Calculated properties

Within HSE06 on r²SCAN geometries, Si3Ge:Tl (P-4m2, [Tl] = 3.8×10²⁰ cm⁻³, 3.12% of Ge sites) (ordered alloy, periodic array of neutral dopants, at the undoped r2SCAN lattice, no spin-orbit coupling) (remark: not checked against measurements) is found to have a Bloch character of the unfolded band at the Fermi energy of 67 %, a proportion of the band's wavefunction weight on Tl sites at E = EF of 9.2 % and a percentage contribution of the replaced atom to the undoped band at the Fermi level of 1.1 %.